Simulation summary

According to optB86b-vdW, Fe_Pt in 1T-platinum disulphide (16.7% Fe doping) (remark: doubtful: the moment doesn't fit the electron count, so bands are partly filled on this k-mesh) has a total spin magnetic moment of the cell of 1.157 μ_B and a maximum local spin moment of 1.050 μ_B.

At the HLE17 level, Al_Ge (3-fold site) in ZrGe2N4 (#160) (substitution level 1/8) shows a total spin magnetic moment of the cell of 0.999 μ_B and a maximum local spin moment of 0.084 μ_B.